Computed values

Task: estimate the rigid-ion Morse (force field) result for Mg2ZrO4 (C2/m, monoclinic).
Answer: B_0 49 GPa

Task: estimate the GGA-PBEsol result for TiSb3P (Pm, monoclinic).
Answer: B_0 68 GPa

Task: estimate the PET-OMat-S (machine-learned potential) result for FePdNi (I4mm, tetragonal).
Answer: B_0 154 GPa

Q: What does PET-OMat-S (machine-learned potential) give for Sc3Ga4AlAs8 (Pm, monoclinic)?
A: The B_0 is 56 GPa.

Q: What does SevenNet-0 (machine-learned potential) give for Ba2Sr2P2O (I4/mmm, tetragonal)?
A: The B_0 is 45 GPa.

Task: estimate the GGA-PBEsol result for Mg2PbS3 (P-3m1).
Answer: B_0 71 GPa

Task: estimate the PET-OMAD-S (machine-learned potential) result for Hf6Ga2N (P-3m1).
Answer: B_0 122 GPa

Task: estimate the r²SCAN result for ZrTi2V6Mn3 (Immm).
Answer: B_0 181 GPa